Calculated properties

Q: What does r²SCAN give for E-phase TiNiSi?
A: The modulus of rigidity is 115 GPa and the E is 286 GPa.